First-principles data

r2SCAN+SOC run on Hf₂Ag₅Au₃ (Amm2) (remark: doubtful: it includes the strain energy of another functional's geometry) finished: mixing enthalpy with respect to I4/mmm HfAu₄ and I4/mmm HfAg₄ = -4.705 meV per atom